Calculated properties

At the optB86b-vdW level, SrCaSb2N2 (Pm) (remark: doubtful: it includes the strain energy of another functional's geometry) shows an E_mix (ref. CaSbN and SrSbN, both P21/m) of 23.31 meV/atom.